Simulation summary

At the rev-vdW-DF2 level, monoclinic Nb2W2STe7 in Cm shows an energy of formation of -0.33 eV/atom.
At the DFT-PBEsol level, YSc2Al3N6 in C2/m shows a lowest optical phonon at the zone centre (negative if imaginary) of -200.7 cm⁻¹.
At the DFT-r2SCAN level, trigonal ordered ZrSe1.2Te0.8 in P3m1 (remark: doubtful: it includes the strain energy of another functional's geometry) shows an energy of formation of -1.36 eV/atom.
At the MACE-MPA-0 (machine-learned potential) level, Cs3NiF5 in P4/mbm shows a lowest optical phonon at the zone centre (negative if imaginary) of -68.34 cm⁻¹.
According to mBJ, trigonal Mg3Se2Te in P3m1 (+1.5% biaxial strain in the (0001) plane) has a calculated band gap of 2.91 eV.
At the PET-OMat-S (machine-learned potential) level, rhombohedral AlNi2PtCo4 in R-3m shows an elastic constant C11 of 309.7 GPa, an elastic constant C12 of 156.6 GPa, an elastic constant C13 of 94.37 GPa, an elastic constant C33 of 351.3 GPa and an elastic constant C44 of 38.65 GPa.
At the PW91 level, HfN in P63/mmc (-1% biaxial strain in the (0001) plane) shows a density of states at the Fermi level of 0.281 states/eV per atom.
At the SevenNet-0 (machine-learned potential) level, HfNbN2 in P-6m2 (+2% uniaxial strain along [11-20]) (remark: without LO-TO splitting) shows a top optical phonon of 598 cm-1.
At the BLYP level, tetragonal OsCaS3 in I4/mcm shows a density of states within about 0.2 eV of the Fermi level of 0.739 states/eV per atom.
According to DFT-PBEsol, trigonal Ag6TeSe5 in P3m1 (+0.75% uniaxial strain along [0001]) has a volume of 24.9 Å³/atom.
At the DFT-PBE level, tetragonal TiZrNb2O8 in P-42m (remark: doubtful: the cell is unstable against strain in DFT) shows an elastic constant C11 of 371.9 GPa, an elastic constant C12 of 176.6 GPa, an elastic constant C13 of 142.7 GPa, an elastic constant C33 of 295.0 GPa and an elastic constant C44 of 1.00 GPa.
At the revTPSS level, Zr2VIr3Si3 in Amm2 shows a calculated band gap of 0.00 eV.
At the DFT-PBEsol level, trigonal NiTeSe in P3m1 (+1% uniaxial strain along [0001]) shows a volume of 19.5 Å³/atom.
According to r2SCAN+D3(BJ), hexagonal ReMo3S8 in P-6m2 has a lattice constant a of 3.179 Å, a lattice constant c of 24.44 Å, a density of 5.670 g/cm³, a mean distance to the nearest neighbour of 2.398 Å, a shortest distance from Re to its first shell of neighbours of 2.382 Å and a longest distance from Re to its first shell of neighbours of 2.382 Å.
According to DFT-PBEsol, Ga4Se3S in P3m1 (remark: doubtful: it includes the strain energy of another functional's geometry) has an energy of formation of -0.57 eV/atom.
According to DFT-PBEsol, HfSi2N4 in Pm has a density of 5.650 g/cm³, a mean distance to the nearest neighbour of 1.777 Å, a lattice constant a of 7.803 Å, a lattice constant b of 3.057 Å, a lattice constant c of 7.895 Å and a β of the conventional cell of 114.9 °.